{"formula": "rutile titanium dioxide", "case": "Pt at the Ti position (PtTi)", "xc": "DFT-HSE06", "charge-state transition level (-1/-2) referenced to the VBM [eV]": 3.13, "charge-state transition level (-1/-2) under the CBM [eV]": 0.28}